DFT results

Compound, Space group, System, Theory, Remark, Result
NbMo2CrN4, P3m1, "O_N (next to 6 Mo), 1 of 16 replaced", r2SCAN+rVV10, -, DOS within ~0.4 eV of E_F 0.528 states/eV per atom
Nb6WIr, Amm2, "neutral W_Ir, 32-atom supercell", HSE06, -, DOS within ~0.4 eV of E_F 0.685 states/eV per atom
AgAl6, R-3m, -, optB88-vdW, -, DOS within ~0.4 eV of E_F 0.341 states/eV per atom
Li2PbSnS2Se2, C2, "Te_S, 1 of 8 replaced", r2SCAN, -, a-axis length 11.01 Å; lattice constant b 6.815 Å; lattice constant c 6.788 Å; avg. dopant–NN distance (3 neighbors) 2.732 Å; change in average atomic volume 3.837 %
Cu2SnCl6, R3, "Pb_Cu (site 2 of 2), 1 of 8 replaced", DD-r2SCANH, -, calculated widest gap in the density of states around E_F 1.922 eV; net spin magnetic moment per cell 1 μ_B; largest atomic spin magnetic moment 0.306 μ_B
TaW4Mo5, P4/mmm, "(110) surface plane, t_film = 8.9 Å", PBEsol, -, work function Φ 4.75 eV
Sc6IrTe2, P31m, "Sn_Ir, 1 of 6 replaced", PBEsol, -, DOS within ~0.4 eV of E_F 1.025 states/eV per atom
SrLa4Se5, I4/mmm, -, r2SCAN+rVV10+SOC, -, DOS within ~0.2 eV of E_F 0.521 states/eV per atom
MnFe2Co9, P4/mmm, -, SevenNet-l3i5 (machine-learned potential), -, Hill shear modulus 84.86 GPa; Young's modulus E in the Hill approximation 225.6 GPa; C11 329.4 GPa; C12 102.0 GPa; C13 209.8 GPa; C33 324.8 GPa
LiVTiSe4, Cm, -, PBEsol, -, formation enthalpy -1.04 eV/atom
Al5AsTeSe3, Imm2, -, PBEsol, -, avg. distance from Te to its 6 NNs 2.813 Å
Si3As4, P-43m, "neutral Si vacancy, 28-atom cell", r2SCAN, -, mean radial shift ⟨Δr⟩ of the defect's first neighbours (negative if inward) -0.601 Å; maximum host-atom displacement 0.801 Å
Ir5Rh3, Cmmm, "Pt substituting for Rh (next to 10 Ir and 2 Rh), 1 in 12", SG4, -, DOS within ~0.4 eV of E_F 1.116 states/eV per atom
Cu (copper), C2/m, "Pd_Cu (site 1 of 2), 1 of 27 replaced", r2SCAN, -, DOS within ~0.4 eV of E_F 0.267 states/eV per atom
Cd2Al3InO8, R-3m, -, PBEsol+D3, -, calculated VBM–CBM gap 1.92 eV
half-Heusler TiPtGe, F-43m, -, PBEsol+DMFT, -, largest local d moment surviving at long times in the paramagnet 0.000 μ_B; maximum equal-time d-shell moment 1.557 μ_B
Mg3RhCu2, -, "(110) thin film, ~9 Å thick", HSEsol, -, work function Φ 3.97 eV
Ru2CuAl3, Pmma, "(100) surface plane, t_film = 10.4 Å", r2SCAN, -, work function Φ 4.81 eV
TaNb2Mo2Si10, Fmmm, "neutral Ta-on-Nb antisite, 45-atom cell", HSE06, -, DOS within ~0.4 eV of E_F 0.224 states/eV per atom
Ta2Nb5, C2/m, "Sn_Nb (next to 9 Nb and 5 Ta), 1 of 20 replaced", r2SCAN, -, a-axis length 9.905 Å; lattice constant b 4.699 Å; lattice constant c 5.484 Å; avg. dopant–NN distance (14 neighbors) 3.100 Å; change in average atomic volume 0.632 %
Cs2TaBr6, P-3m1, -, r2SCAN, -, a-axis length 7.579 Å; lattice constant c 6.370 Å; ρ_calc 4.853 g/cm³; average distance from each atom to its closest neighbor 2.841 Å; minimum distance between any two atoms 2.569 Å
Au5Cu, Cmmm, "(100) surface plane, t_film = 9.8 Å", PET-OMat-S (machine-learned potential), -, surface energy γ 0.95 J m⁻²
Hf2Ti4PdSb, Pm, -, PBEsol, -, formation enthalpy -0.36 eV/atom
SrCuCrS3, P21/m, "neutral Sr vacancy, 24-atom cell", SOGGA, "doubtful: the moment doesn't fit the electron count, so bands are partly filled on this k-mesh", net spin magnetic moment per cell 10.67 μ_B; largest atomic spin magnetic moment 2.843 μ_B